amorphous In-Ga-Zn oxide (In:Ga:Zn = 3:2:1), In atom (bonded to 6 O at 2.13 to 2.29 Å), defect-free, quenched sample 5; r²SCAN (remark: such values missed their lab check, which had only other elements; a learned potential made the glass); ¹¹⁵In quadrupolar coupling constant C_Q: -173 MHz; EFG asymmetry parameter η: 0.48
aqueous cleavage of the Si-O bond of Si(OH)-O at a corner of the cube Si8O12, whose other corners bear H (a cluster model of SiO2) by water (helped by H3PO4), 3 additional explicit H₂O, etchant at 1 mol L⁻¹, associative reaction path; r2SCAN-D4/SMD//B3LYP-D4 (remark: this method missed its lab check); ΔG‡(25 °C, largest rise from reactants or any earlier minimum): 84.7 kJ/mol; log10 of the reaction rate per bond in 1/s from the Eyring equation at 25 °C with 1 M etchant: -2.0
splitting of surface-bound N2O into surface-bound NO and one nitrogen adatom on rhodium (111) precovered with methylcyclopentadienyl at an areal density of 1.9 nm⁻², 1.57 nm² surface supercell; r2SCAN+rVV10//rev-vdW-DF2 (remark: the same calculation in rev-vdW-DF2 missed its lab check on clean surfaces' barriers; the slab's lower magnetic state isn't used); ETS − EIS, with the adsorbed reactant as initial state: 0.32 eV; transition-state energy relative to the separately adsorbed products: 2.20 eV; transition-state energy relative to the gas-phase reactant: -0.69 eV
gas-phase ion-pair formation e⁻ + MgCl(NMe2) → MgCl⁻ + NMe2⁺ (rearranged) + e⁻; CCSD(T)//ωB97X-D3(BJ) (remark: not checked against measurements); thermochemical threshold Eth(0 K): 7.09 eV
fluorite CaF2, interstitial fluorine (F(i)), M_tot = 0 μ_B at q = +1, M_tot = 1 μ_B at q = 0; DD-r2SCAN (remark: the spin is unsure; may be a broken-symmetry spin state); transition level ε(+/0) measured from the VBM: 2.59 eV; transition level ε(+/0) measured down from the CBM: 10.17 eV
bare alpha-Al2O3 (0001), surface O atom (bonded to 3 Al, and to Ti of the adsorbate; 0.1 Å below the adsorbate-free surface's top heavy atom; O-Al 1.79 to 1.99 Å, O-adsorbate Ti 2.19 Å) beside intact adsorbed TiBr4, areal coverage of 0.73 per square nanometer; HSE06 ΔSCF on r2SCAN+rVV10 geometries (remark: its lab check passed, but had no case like this; partly dissociated, with a bond stretched by over 18%); binding energy Eb of the oxygen 1s level with respect to the vacuum level of the surface without adsorbates (calibrated to one measured line): 536.00 eV; O 1s binding energy shift relative to the substrate peak: 0.76 eV
the reaction Pt(CH3)(CO)2* → Pt(CH3)(CO)* + CO* on Pt(111); r2SCAN+rVV10//rev-vdW-DF2 (remark: the same calculation in rev-vdW-DF2 missed its lab check; a ligand is bound by another atom than usual); ETS − EIS, with the adsorbed reactant as initial state: 0.15 eV
AlSb [F-43m], O on Sb's site, charge +1, O relaxed off the site, no free-carrier scattering; PBEsol (partly with r2SCAN force constants) + T-matrix and Boltzmann transport (remark: the same calculation in r2SCAN missed its lab check on dopants that give free carriers; the defect's scattering is probably a little low); lattice heat conductivity for 1 × 10¹⁷ defects per cubic centimetre at 300 K: 40.4 W/m-K; lattice thermal conductivity at 300 K for a defect concentration of 1 × 10¹⁸ cm⁻³: 37.8 W/m-K; lattice thermal conductivity at 300 K for a defect concentration of 1 × 10¹⁹ cm⁻³: 26.4 W/m-K; 300 K lattice thermal conductivity at a defect density of 1E20 cm-3: 10.8 W/m-K
SiO2(101) (α-cristobalite, OSiMe3: 2.4 nm⁻², OH: 2.4 nm⁻²), C atom (in a molecule with no bond to the surface; bonded to 2 O and C) of intact adsorbed CF3COOH, areal coverage of 0.61 per square nanometer; r2SCAN ΔSCF on r2SCAN+rVV10 geometries (remark: not checked against measurements; one of several forms of this termination; at best metastable, as a reacted form is lower); initial-state contribution to the C 1s core-level shift relative to C bonded to 2 O and C in gas-phase CF3COOH: -0.25 eV
shorted capacitor of polar (Pca21) Hf0.5Zr0.5O2 (001) on Ti-ended TiN(111) and under Mo(110), 8 cation planes thick, ordered alloy, rock-salt TiN and bcc Mo strained to fit the film, abrupt single-domain model, polarization counted from cubic fluorite, polarized away from the top interface, at the interface that the polarization points away from; r2SCAN+rVV10 (remark: not checked against measurements; the film became distorted at an interface); areal number density of film Hf to electrode Mo contacts: 13.9 per nm²; shortest contact distance between film Hf and electrode Mo atoms: 2.93 Å; average Hf(film)–Mo(electrode) bond length: 3.44 Å
β-Si3N4, phosphorus–vacancy complex (P(Si)–Va(N)), N sublattice position coordinated by 3 Si atoms, mean separation 1.74 Å, total spin magnetization 1 μB (charge state +1), 0 μB (charge state 0); r²SCAN (remark: one charge is never the lowest (negative U)); mass-weighted structural difference ΔQ = (Σ mi ΔR_i²)^½ between charge states +1 and 0: 1.64 amu^½ Å; maximum displacement of any atom between the q = +1 and q = 0 geometries: 0.17 Å
NbSi2 [P6222, hexagonal], silicon-site gallium (Ga(Si)); RPBE on r2SCAN geometries (remark: not checked against measurements); Ga impurity formation energy, referenced to bulk Ga and bulk Si: 0.45 eV
CH3/Br-covered γ-TiAl(110) (Al-terminated, 7.3 Br/nm²), 1.37 nm² surface supercell; r2SCAN+rVV10//rev-vdW-DF2 (remark: the same calculation in rev-vdW-DF2 missed its lab check on clean surfaces; the surface itself rearranges; an adsorbed state may be short-lived; the layer has a lower arrangement that the search missed; may include a further rebuilding of the surface; the slab's lower magnetic state isn't used); adsorption energy ΔE_ads (exothermic negative): -2.16 eV
subsurface F migration toward the (111) surface of Ir, F at 1.7 atoms/nm², initial state the most stable site 2.15–4.3 Å beneath the surface, final state the most stable surface site; rev-vdW-DF2 (remark: not checked against measurements; the saddle leads to a state with a displaced host atom; not the effective barrier, as the route passes a lower minimum that would trap the atom); energy of the saddle point relative to the starting site, without zero-point energy: 0.49 eV
gaseous InMe(OEt), name: ethoxo(methyl)indium; G0W0@ωB97X-D3(BJ)//ωB97X-D3(BJ) (remark: not checked against measurements); binding energy of occupied level 7, counted from the highest, with levels of like energy grouped: 12.9 eV; binding energy of occupied level 8, counted from the highest, with levels of like energy grouped: 13.2 eV; binding energy of occupied level 9, counted from the highest, with levels of like energy grouped: 13.9 eV; binding energy of occupied level 10, counted from the highest, with levels of like energy grouped: 14.1 eV; binding energy of occupied level 11, counted from the highest, with levels of like energy grouped: 14.1 eV; binding energy of occupied level 12, counted from the highest, with levels of like energy grouped: 15.0 eV
ZrO2 (polar orthorhombic, No. 29) doped with V on 3.12% of cation sites and N on 1.56% of anion sites, zero external stress, one Zr31VO63N SQS supercell, one domain, index 1 for the long axis and 3 for the polar axis, pointing along P relative to fluorite; r2SCAN+rVV10 (remark: not checked against measurements); elastic constant C11: 343 GPa; elastic constant C22: 375 GPa; elastic constant C33: 370 GPa; elastic constant C23: 122 GPa; elastic constant C13: 100 GPa; elastic constant C12: 130 GPa